compound  case  method  remark  reactive adsorption energy from the gas (negative if exothermic) [eV]
Sr(C5Me5)2 adsorbed on α-cristobalite SiO2(101) with 4.9 single silanols per nm²  coverage 0.61 per nm², reacted: split into SrC10H15 (on O) and C10H16 (with H from the surface, unbound), 5 Sr-C bonds opened  RPBE-D3//r²SCAN+rVV10  the same calculation in r2SCAN+rVV10 missed its lab check; other products may be lower  -2.26
RuO4 adsorbed on Si(100)-(2×1), with one H on each dimer atom  coverage 0.85 per nm², reacted: split into RuO2 (on Si) and 2 × O (on Si), 2 Ru-O bonds opened  r²SCAN+rVV10  not checked against measurements; other products may be lower  -7.09
HBr/hydroxylated m-HfO2(-111), OH density 2.3 nm⁻² terminal and 2.3 nm⁻² bridging  coverage 0.76 per nm², reacted: split into Br (on Hf) and H (on O), 1 Br-H bond opened  HSE06-D3//r²SCAN+rVV10  not checked against measurements; other products may be lower  -1.96